First-principles data

vdW-DF2 gives O3 on clean Cu(100) (non-dissociative adsorption, θ = 0.99 nm⁻²) (remark: the same calculation in r2SCAN+rVV10 missed its lab check; at best metastable, as a reacted form is lower in r2SCAN+rVV10) an adsorption energy (negative if bound) of -3.11 eV.
optB88-vdW//rev-vdW-DF2 gives CH3CHCH2N(CH3)CH3(a) → CH3N(CH3)CH2CHCH2(a) + H(a) on NiSi(111)-Ni/Si (remark: not checked against measurements) a reaction energy (each species adsorbed separately) of -0.11 eV.
r²SCAN+rVV10//rev-vdW-DF2 gives atomic O adsorbed on Si-terminated tetragonal WSi2(112) (remark: the same calculation in rev-vdW-DF2 missed its lab check; the surface itself rearranges) a formation energy (against H2O(g) and H2(g)) of -1.07 eV.
HSE06 on r²SCAN geometries gives an O atom (bonded to 3 In; to 4 In without the defect; 3.24 Å from the defect) at an O vacancy holding two H (charge +2; as one H on metal and a hydroxyl; the missing O was bonded to 3 In and 1 Ga; nearest metals In at 2.2 Å, In at 2.2 Å, In at 2.3 Å, Ga at 2.4 Å and In at 3.1 Å) in amorphous In-Ga-Zn-O (In:Ga:Zn = 4:1:1) (remark: such values missed their lab check; a learned potential made the glass) a quadrupole coupling C_Q of ¹⁷O of 3.88 MHz.
RPBE//rev-vdW-DF2 predicts that the reaction HMe-amd* → Me-amd* + H* on Si-terminated IrSi(011) (axes b < a < c) (HMe-amd: N,N'-dimethylacetamidine, Me-amd: N,N'-dimethylacetamidinate) (remark: not checked against measurements) has a reaction energy (each species adsorbed separately) of -0.15 eV.
r²SCAN+rVV10 predicts that the reaction Hf(NMe2)4 → C8H23HfN4* + H* (by C-H scission; Hf(NMe2)4 = tetrakis(dimethylamido)hafnium) at a full inhibitor layer of methanesulfonic acid (bound by MeSO3H → CH3SO3* + ½ H2; 6.1 per nm²), less one molecule per cell, on bare W(110) slab (1.48 nm² of surface per supercell) (remark: not checked against measurements; a product has no bond to the surface, and might desorb; the inhibitors move aside, over an unknown barrier) has a reaction energy (from the separated reactants to the adsorbed products) of -0.18 eV.
RPBE on r²SCAN geometries gives Mn_N in tetragonal Ti2N (space group #136) (element-rich limits at μ_i = μ_i(pure element) or where a vacancy formation energy reaches zero, other compounds neglected) (remark: not checked against measurements) a solution energy (Ti-rich, Mn from bulk Mn) of 2.34 eV and a solution energy (N-rich, Mn from bulk Mn) of 5.89 eV.
ωB97M-V//ωB97X-D3(BJ) gives the reactant adduct in the vapor-phase protolysis step BCl3 + CH3OH → BCl2OCH3 + HCl (2S+1 = 1) (remark: not checked against measurements) an enthalpy at 298 K relative to the separated reactants of -52.8 kJ/mol.
HSE06 on r²SCAN+rVV10 geometries predicts that wurtzite-type GaN with yttrium substituted on 33.3% of the cation sites ((0001) film, in-plane biaxial strain 0%, a single quasi-random Ga32Y16N48 configuration) (remark: this method missed its lab check) has a calculated band gap (counting any defect levels) of 3.06 eV.
ωB97M-V//ωB97X-D3(BJ) gives gaseous IrCp(C2H4)2 (name: (cyclopentadienyl)bis(ethylene)iridium) (remark: not checked against measurements) a vertical ionization energy of 7.55 eV and an adiabatic ionization energy of 6.98 eV.
r²SCAN+rVV10//rev-vdW-DF2 predicts that the reaction CH3C(CH2)(CH3)N* → CH3C(CH2)CH3* + N* on Si-terminated TaSi2(10-12) (remark: the same calculation in rev-vdW-DF2 missed its lab check; the surface itself rearranges; the barrier may be far too high, as the path may not begin at the reactant's lowest pose) has an activation barrier from the adsorbed reactant of 0.92 eV.
r2SCAN predicts that the N-terminated rock-salt TaN(111) / bcc Mo(110) junction (lower crystal first, 5:6 ratio of surface cells, max. strain 0.7%, 19° between close-packed directions of adjacent crystals) (remark: an idealized interface) has an interlayer spacing (between the lower TaN and the upper Mo) of 1.74 Å, a shortest N-Mo distance (between the lower TaN and the upper Mo) of 2.06 Å and a shortest Ta-Mo distance (between the lower TaN and the upper Mo) of 2.73 Å.
rev-vdW-DF2 gives Nb(CH3)3Cl2 adsorbed on Si-terminated NbSi2(10-12) a zero-point energy change on adsorption of 0.1 eV, a net Bader charge on the adsorbate of -1.12 e, a work function change on adsorption (one adsorbate per 1.53 nm²) of -0.12 eV and a highest harmonic wavenumber of the adsorbate of 3030 cm-1.
CCSD(T)//ωB97X-D3(BJ) predicts that electron ionization of gaseous InCl3(AsH3) with neutral loss of InCl3 to leave AsH3⁺ and 2 free electrons (remark: not checked against measurements) has a thermochemical threshold energy at 0 K of 10.26 eV.
PBEsol gives cubic Cu2HfIn (space group #225) (remark: not checked against measurements) a ballistic conductance per area (across the (001) plane) of 0.572 ×10¹⁵ S/m², a ballistic conductance per area (across the (110) plane) of 0.605 ×10¹⁵ S/m², a ballistic conductance per area (across the (111) plane) of 0.641 ×10¹⁵ S/m² and a ballistic conductance per area (mean over all planes) of 0.609 ×10¹⁵ S/m².
ωB97M-V/SMD//B3LYP-D4 predicts that HF-assisted hydrolysis of the Si–N bond in the silicon nitride cluster model Si(NH2)2(OH)-NHSiH3 in aqueous solution (microsolvated by 3 extra waters, 1 mol/L etchant, associative route) (remark: this method missed its lab check) has a Gibbs energy of the reactant complex relative to the separated reactants (25 °C) of 0.6 kJ/mol, a Gibbs energy of the first transition state relative to the separated reactants (Si-O forms, 25 °C) of 17.5 kJ/mol, a Gibbs energy of the first intermediate relative to the separated reactants (adduct, 25 °C) of 2.5 kJ/mol, a Gibbs energy of the second intermediate relative to the separated reactants (adduct, 25 °C) of -6.9 kJ/mol, a Gibbs energy of the third transition state relative to the separated reactants (2 H transfers, 25 °C) of 20.5 kJ/mol and a Gibbs energy of the third intermediate relative to the separated reactants (adduct, 25 °C) of -31.4 kJ/mol.
r²SCAN+rVV10//rev-vdW-DF2 gives RuO(EtCp) adsorbed on Ru(10-11) (remark: the same calculation in rev-vdW-DF2 missed its lab check) a formation energy (against Ru(s), CH4(g), H2O(g) and H2(g)) of 5.58 eV.
r2SCAN predicts that NiAs-type CuSn (remark: not checked against measurements) has an electron-phonon coupling constant λ of 0.349, a transport electron-phonon coupling constant λ_tr (along a) of 0.350, a transport electron-phonon coupling constant λ_tr (along c) of 0.374 and a logarithmic average phonon energy ω_log of 11.0 meV.
PBE0-D3(BJ)//ωB97X-D3(BJ) gives the product complex of the gas-phase silylation Al(CH3CH(CH3)O)(CH3)2 + SiH4 → Al(SiH3)(CH3)2 + CH3CH(CH3)OH (2S+1 = 1) (remark: not checked against measurements) an enthalpy at 298 K relative to the separated reactants of 32.7 kJ/mol.
RPBE//rev-vdW-DF2 gives Al(Me-amd)(C2H5)* → Al(Me-amd)* + C2H5* on the Al/Ni-terminated NiAl(110) surface (Me-amd: N,N'-dimethylacetamidinate) (remark: this method puts whole depositions too far uphill) a reaction energy (each species adsorbed separately) of 0.15 eV.
r²SCAN+rVV10//PBE0-D3(BJ) gives the gas-phase reaction CH3N(CH3)CH2CHCH2 → N(CH3)2 + CH2CHCH2 (remark: not checked against measurements) a reaction enthalpy at 298 K of 224.5 kJ/mol.
DD-PBE0 on HSE06 geometries predicts that Ti_Ga in GaN (charge 0, spin 1/2, about Cs symmetry, nucleus: Ga with 4 N at 1.94 to 1.95 Å, 3.2 Å from the atom with the most spin, mean of 2 alike) has a net spin on the atom (in its Voronoi cell) of 0.005 electrons.
transition-state theory on HSE06-D3(BJ)//r²SCAN+rVV10 gives the reaction [C4H10O3Si]H* + Ru(EtCp)2 → [C4H10O3Si]Ru(EtCp)* + EtCpH (Ru(EtCp)2 = bis(ethylcyclopentadienyl)ruthenium) at a full inhibitor layer of butyltrihydroxysilane (bound by Si(nBu)(OH)3 → SiC4H11O3* + H*; 2.8 per nm²), less one molecule per cell, on methylated amorphous SiO2 (a model of SiOCH), with 2.8 Si-CH3 and 1.4 OH per nm² (1.45 nm² cell, gas at 10 Pa) (remark: not checked against measurements; an unconfirmed saddle; one patch of a glass that a learned potential made; the slab may have a lower form; with estimated vibrations) a Arrhenius activation energy of the reaction from the adsorbed state (250 °C) of 2.01 eV, a log10 of the rate constant of the reaction from the adsorbed state in s⁻¹ (250 °C) of -6.4, a log10 of the reverse rate constant in s⁻¹ (250 °C) of 9.6 and a log10 of the reaction probability per collision (250 °C) of -16.9.
HSE06 predicts that an O vacancy near the interface of amorphous HfO2 on amorphous InGaZnO4 (1.8 Å into the amorphous HfO2 from interface 2, at a site bonded to 3 Hf) (remark: one site in one model; the defect moves or rebonds away from this site) has a net spin moment (charge state +2) of 0.00 μB and a shortest distance across the vacancy, Hf-Hf (charge state +2) of 3.40 Å.